Computed values

When yttrium rhodium sulfide (Y6RhS4) (#63) is calculated with DFT-r2SCAN, the DOS(E_F) is 0.43 per eV per atom.
We ran DFT-r2SCAN on CaPd4Au8 (I4/mmm) and found that its DOS(E_F) is 0.34 per eV per atom.